DFT results

(1 0 0) Ge2 Si3 Sn1 surface [I-4m2, No. 119], 8.0-Å-thick slab passivated with hydrogen by HSE06 → E<sub>vac</sub> − E<sub>VBM</sub> 4.66 eV